Simulation summary

BeCdSSe (P3m1) by PET-OMAD-S (machine-learned potential) → incompressibility 63 GPa
CGe$_{2}$PbSi$_{6}$ (Cm) by PET-MAD-S 1.6 (machine-learned potential) → incompressibility 81 GPa
AgGa$_{2}$NaSe$_{4}$ (I$\bar{4}$) by MACE-MPA-0 (machine-learned potential) → incompressibility 38 GPa
CuPt$_{3}$Y$_{2}$ (P6$_{3}$/mmc) by PBEsol → incompressibility 162 GPa
BeCd3Te3Se (R3m) by HSE06 → incompressibility 47 GPa
PuZnGa (Imma) by PET-OMat-S (machine-learned potential) → incompressibility 68 GPa
Co2Pt5Ni3 (C2/m) by r2SCAN → incompressibility 226 GPa
Co$_{2}$Fe$_{3}$Pt$_{4}$ (C2/m) by EAM (force field) → incompressibility 208 GPa
Nb4Co3RuAl2 (C2) by PET-OMat-S (machine-learned potential) → incompressibility 185 GPa
Ru2CoNiAl4 (I4/mmm) by PBEsol → incompressibility 197 GPa
Ba$_{6}$MoO$_{12}$W (R$\bar{3}$) by PET-MAD-S 1.6+D3(BJ) (machine-learned potential) → incompressibility 93 GPa
Al$_{2}$Ga$_{3}$InN$_{6}$ (C2) by PET-OMAD-S (machine-learned potential) → incompressibility 175 GPa